(001) orthorhombic RuSrO3 surface, terminated by 2 O, with O beneath | r²SCAN | magnetic moment within the atomic spheres of the uppermost Ru atoms 1.04 μB
(111) KSnC2O4F surface (space group P21/c), Sn-terminated, with a half layer of O, O, F and K beneath | r²SCAN+rVV10 | surface energy γ 0.3 J/m^2
RhY3 (space group Pnma), copper dissolved at low concentration | r²SCAN (remark: it replaces Rh) | solution energy E_sol at solute saturation 0.06 eV | solute-induced volume change 1.6 Å³ per solute atom
C8H8BF2LiN2O4 (space group P21/m), (100) surface, ending in F (out of C2F) over B, O2F, 2 C, 2 H, 2 O, 2 H, 2 H, 2 C, Li, 2 C (out of C2F) and C2H2 | r²SCAN+rVV10 | surface energy γ 0.2 J/m^2